First-principles data

Task: estimate the HSE06 result for silicon replacing hafnium neighboring tungsten replacing hafnium in HfZrO4 (Pc) (polar orthorhombic phase, Hf and Zr in alternate (001) planes, charge 0, spin 1, about C1 symmetry, nucleus: W with 7 O at 1.97 to 2.37 Å, part of the defect and with the most spin) (remark: transition-metal guests' couplings missed their lab check; much of the isotropic part may be the PAW potential's error; the PAW potential made test molecules' isotropic parts too large; the orbital term is left out, and may be large; the isotropic part lacks core polarization; in a test radical the isotropic part was over 25% off the all-electron value).
Answer: principal ¹⁸³W hyperfine coupling constant (smallest in magnitude) -155 MHz, principal ¹⁸³W hyperfine coupling constant (second largest in magnitude) -184 MHz and largest-magnitude ¹⁸³W HFC principal component -189 MHz